Calculated properties

HSE06+D3 run on Mg3PN (R-3) finished: calculated E_gap = 1.81 eV